Calculated properties

At the transition-state theory on rev-vdW-DF2//r²SCAN+rVV10 level, trimethylaluminium adsorbed on a full inhibitor layer of bis(dimethylamino)dimethylsilane (bound by SiMe2(NMe2)2 + H* → SiC4H12N* + C2H7N; 2.1 per nm²), less one molecule per cell, on amorphous SiO2 with 4.1 OH per nm² (1.45 nm² cell) (remark: not checked against measurements; one patch of a glass that a learned potential made; the reference layer relaxed to a lower form; the slab has a lower form; with estimated vibrations) shows a Arrhenius activation energy of molecular desorption (250 °C) of 0.96 eV, a log10 of the rate constant of molecular desorption in s⁻¹ (150 °C) of 6.2, a log10 of the rate constant of molecular desorption in s⁻¹ (250 °C) of 8.4 and a log10 of the rate constant of molecular desorption in s⁻¹ (350 °C) of 9.9.